Computed values

formula  symmetry  method  result
trigonal Li18BeZn5P3  P31m  DFT (PBEsol)  shear modulus 32 GPa; Young's modulus 77 GPa
double perovskite Sr2CdWO6  P21/c  r²SCAN+rVV10  bulk modulus 142 GPa